Calculated properties

Within MACE-MPA-0 (machine-learned potential), Mg2Zn (space group P-62m) is found to have an enthalpy of formation of 0.0 eV per atom.

ZrWSe₈ (space group P422) was studied in WC (remark: doubtful: it includes the strain energy of another functional's geometry), where its enthalpy of formation equals -0.5 eV per atom.

Within r²SCAN, Hf₂PtGa (space group Pmmm) (remark: doubtful: it includes the strain energy of another functional's geometry) is found to have an enthalpy of formation of -0.7 eV per atom.

Within GGA-PBEsol, L12 MnPt3 (space group Pm-3m) is found to have an enthalpy of formation of -0.3 eV per atom.

Cd₂AsF (space group P-6m2) was studied in AM05, where its enthalpy of formation equals -0.8 eV per atom.

Within PBE+D3(BJ), ordered InSe₀.₂₅S₀.₇₅ (space group Pm) is found to have an enthalpy of formation of -0.6 eV per atom.

CoSiO3 (space group R-3) was studied in PBE+U, where its enthalpy of formation equals -2.4 eV per atom.

Within PET-OMat-S (machine-learned potential), Hf₂Ta₃N₅ (space group R-3m) is found to have an enthalpy of formation of -1.3 eV per atom.

ordered Mg₀.₂Zn₀.₈S (space group I-4) was studied in PBEsol+D3(BJ) (remark: doubtful: it includes the strain energy of another functional's geometry), where its enthalpy of formation equals -1.0 eV per atom.

When CdSe (P63mc) is measured, the formation enthalpy is -0.74157 eV/atom (α, 298 K). Within GGA-PBE, wurtzite CdSe (space group P63mc) is found to have an enthalpy of formation of -0.6 eV per atom.

Within optB88-vdW, Nb3TaCN3 (space group Pmm2) (remark: doubtful: it includes the strain energy of another functional's geometry) is found to have an enthalpy of formation of -1.1 eV per atom.

CuAlSSe (space group Pmm2) was studied in GGA-PBEsol, where its enthalpy of formation equals -0.7 eV per atom.

Sc₂ZrAs₂S₂ (space group Pmmm) was studied in GGA-PBEsol, where its enthalpy of formation equals -1.4 eV per atom.

Within GGA-PBEsol, Al₂NAs (space group Pm) is found to have an enthalpy of formation of -0.6 eV per atom.

Within GGA-PBEsol, ordered Mg₀.₂₅Hg₀.₇₅S₀.₅Te₀.₅ (space group P3m1) (remark: doubtful: it includes the strain energy of another functional's geometry) is found to have an enthalpy of formation of -0.4 eV per atom.

In10GaSn (space group C2) was studied in AM05, where its enthalpy of formation equals 0.0 eV per atom.